Crystal; Symmetry; System; Theory; Result
Li2CaAg; Pnna; (112) surface; DFT-r2SCAN; work function 3.0 eV
tantalum triselenide (TaSe₃); P2₁/m; (20-1) facet; r²SCAN+rVV10; surface energy 0.3 J/m2
Li-Ba-Ca compound LiBaCa₂; P4mm; -; DFT-r2SCAN; "density 2.17 g/cm³; energy above competing phases 27 meV/atom; cohesive energy 1.93 eV/atom; states at Fermi level 0.77 per eV per atom"
Mn3Ni5; Cmmm; -; DFT-r2SCAN; bulk modulus 168 GPa
La8YCu7O24; Pm-3m; -; r²SCAN+U; volume 12 Å³/atom
vanadium telluride V₅Te₄; C2/m; nonmagnetic calculation; r²SCAN+rVV10; formation energy -0.4 eV/atom
sodium dimolybdate (Na₂Mo₂O₇); P-1; neutral O vacancy (VO); DFT-r2SCAN; change of the net moment by a vacancy 0.00 μB
MnNiSi; Pnma; -; DFT-r2SCAN; volume 12 Å³/atom